First-principles data

| Compound | Space group | Theory | Result |
|---|---|---|---|
| Ca2CrNbO6 | P21/c | r²SCAN+U | quadrupole coupling size (Cr) 1.08 MHz; highest NQR line (Cr) 0.550 MHz; field gradient Vzz (Nb) -1.37 ×10²¹ V/m²; field gradient's asymmetry (Nb) 0.44; quadrupole coupling size (Nb) 10.6 MHz; highest NQR line (Nb) 1.74 MHz |
| ScHfAu6 | C2/m | r²SCAN | quadrupole coupling size (Hf) 612 MHz; highest NQR line (Hf) 130 MHz |
| C16H28Co2N2O22P4 | P-1 | r²SCAN+rVV10 | quadrupole coupling size (Co) 98.6 MHz; highest NQR line (Co) 20.0 MHz |
| RbKEu2Bi2 | P4mm | r²SCAN+rVV10 | quadrupole coupling size (K) 0.436 MHz; highest NQR line (K) 0.218 MHz; field gradient Vzz (Eu) 3.36 ×10²¹ V/m²; field gradient's asymmetry (Eu) 0.03; quadrupole coupling size (Eu) 73.4 MHz; highest NQR line (Eu) 22.0 MHz |
| PdN2O2 | #166 | r²SCAN+rVV10 | quadrupole coupling size (O) 3.82 MHz; highest NQR line (O) 1.14 MHz |
| TiMoGaC | #187 | r²SCAN | quadrupole coupling size (Mo) 0.551 MHz; highest NQR line (Mo) 0.165 MHz; field gradient Vzz (C) -0.20 ×10²¹ V/m²; field gradient's asymmetry (C) 0.00 |
| Ca2Co2Ge2N | #12 | r²SCAN | quadrupole coupling size (Co) 34.2 MHz; highest NQR line (Co) 6.98 MHz; field gradient Vzz (Ge) 9.12 ×10²¹ V/m²; field gradient's asymmetry (Ge) 0.19; quadrupole coupling size (Ge) 43.2 MHz; highest NQR line (Ge) 7.18 MHz |
| Na3ZrV2Se6 | #12 | r²SCAN | quadrupole coupling size (V) 5.71 MHz; highest NQR line (V) 1.17 MHz |
| DyNi(SO4)(OH)3 | #62 | r²SCAN+U | quadrupole coupling size (S) 1.69 MHz; highest NQR line (S) 0.869 MHz |
| Cs2GaTiCl6 | #71 | r²SCAN+U+rVV10 | quadrupole coupling size (Ga) 1.52 MHz; highest NQR line (Ga) 0.761 MHz; field gradient Vzz (Ti) 8.72 ×10²¹ V/m²; field gradient's asymmetry (Ti) 0.09; quadrupole coupling size (Ti) 52.1 MHz; highest NQR line (Ti) 11.1 MHz |
| Li2Mn2(SO4)3 | #15 | r²SCAN+U | quadrupole coupling size (Mn) 12.9 MHz; highest NQR line (Mn) 3.52 MHz |
| Mg2Rh5GaSi2 | #127 | r²SCAN | quadrupole coupling size (Ga) 14.1 MHz; highest NQR line (Ga) 7.07 MHz; field gradient Vzz (Si) -1.65 ×10²¹ V/m²; field gradient's asymmetry (Si) 0.57 |